| Compound | Space group | System | Theory | Theoretical lowest direct bandgap [eV] | experiment |
|---|---|---|---|---|---|
| magnesium titanate | R-3c | pressure: 3 GPa | PBEsol | 2.397 | MgTiO3 (R-3) at ambient pressure: band gap = 3.7 eV (298 K) |
| Pb$_{2}$HfSnO$_{6}$ | P4/mmm | pressure: 2.5 GPa | PBE | 2.476 | - |